Crystal, Space group, Theory, Lowest optical-branch frequency at the BZ center (negative for an imaginary mode) [cm-1]
Hg3SbI3, Pm, HSE06, 16.24
Y3N2, R-3m, LDA, 94.84